Computed values

We ran r²SCAN on the yttrium sulfide YS2 [C2/m] and found that its calculated density is 3.69 g/cc, its decomposition energy ΔEd (compound minus competing phases) is 3 meV/atom and its E_coh is 5.35 eV atom⁻¹. Experiment gives YS2 (phase not stated) a density of 4.25 g/cm³.

When the scandium tantalum nitride Sc3TaN4 [Cmmm] is calculated with r²SCAN, the compression modulus is 248 GPa.

When a (210)-oriented surface of zirconium sulfide Zr2S [Pnnm] is calculated with GGA-PBEsol, the surface energy per unit area is 1.7 J/m^2.

When a (11-20)-oriented surface of thulium platinum boride TmPt2B [P6222] is calculated with r²SCAN, the workfunction is 4.1 eV.

When Ta4NbGeB2 [I4/mcm] is calculated with r²SCAN, the ΔHf is -0.7 eV atom⁻¹.

When YIr3 [R-3m] is calculated with r²SCAN, the calculated density is 15.75 g/cc, the decomposition energy ΔEd (compound minus competing phases) is 12 meV/atom, the E_coh is 7.02 eV atom⁻¹ and the DOS(EF) is 0.91 per eV per atom.

When MnCo2Sn3 [Cmmm] is calculated with r²SCAN, the magnetic moment is 0.0 μB/atom.

When Ca4AsBr5 [Cmmm] is calculated with r²SCAN, the ΔHf is -2.1 eV atom⁻¹.